Simulation summary

crystal  symmetry  case  functional  calculated band gap [eV]
BaMg2Si2  I4/mmm  (100) surface, 9.2 Å film  HSE06  0.00
(11-20) B1 Ca1 Si1 surface  P-6m2  8.8 Å film  r²SCAN+rVV10  0.00
(101) At6 Rb2 Te1 surface  I4/m  6.7 Å film  HSE06  2.09
Cu2 In1 Zr1  -  slab model of the (110) surface, about 9 Å thick, with Ag for the outermost Cu  HSE06  0.00
(110) Co1 Mg1 Zn12 surface  C2/m  11.7 Å film  HISS  0.00
Rb2MnCu2Te4  C2/m  -  HSE06  0.00
Ga3 In1 S2 Te2  Cm  -  LC-ωPBE+SOC  4.51
Ag1 Ba1 Sc1 Se3  P2_1/m  -  HSE06  1.48
LaSnO  P4/nmm  (100) surface, 8.1 Å film  r2SCAN  0.00
Ag1 Au1 Sc1  P4/mmm  -  HSE12s  0.00
Cs3ClBr2  P-3m1  (10-10) surface, 17.4 Å film  HSE06  4.59
(101) Cu4 Pd5 W1 surface  P4/mmm  11.0 Å film  HSE06  0.00
MnFe  P-3m1  -  HSEsol  0.00
Al2 Cu2 S1 Te3  C2  -  DSH  2.33
(100) Au1 Pd8 surface  I4/mmm  4.1 Å film  HSE06  0.00
K2Se5  C2/m  (010) surface, 12.4 Å film  GW (G0W0@r²SCAN)  2.16
Al8 Nb3  C2/m  -  r2SCAN  0.00
Ge1 Ni1 V1  Pnma  -  HSE06  0.00
(110) Ni4 Zn1 surface  I4/m  3.9 Å film  HSE06  0.00
Al12 Ir1 Rh3  Imm2  -  PBEsol  0.00
Se1 Te1 Zr1  Cm  -  HSEsol  0.00
(100) Ba1 In5 Ir2 surface  Immm  10.9 Å film  HSE06  0.00
(010) Al1 Co1 Cu2 surface  C2/m  8.1 Å film  HSE06  0.00
S3 Sn1 Sr2  C2/c  -  HISS  2.60
Ga1 In1 Te2  P-3m1  two-dimensional structure, 3 layers  HSE06+D3  1.37
(100) Ge2 Ir2 Sr1 surface  I4/mmm  4.2 Å film  HISS  0.00
ditin trioxide  R-3  -  rVV10  2.29
(110) Heusler MnFe2Ge surface  -  4.0 Å film  HSE06  0.00
(100) Ag1 Al1 Se4 Zn2 surface  I-42m  11.5 Å film  vdW-DF-cx  0.98
CaSc4Zn5  P4/mmm  (110) surface, 9.5 Å film  r²SCAN+rVV10  0.00
(100) Au3 Lu1 surface  Pmmn  9.8 Å film  WC  0.00
Ge1 Sn2 Te4  C2/m  -  AM05  0.00